Computed values

Task: estimate the RPBE//rev-vdW-DF2 result for the elementary step CH3C(O)CHCHCHC* + * → CH2C(O)CHCHCHC* + H* on Rh(211).
Answer: activation barrier from the adsorbed reactant 1.15 eV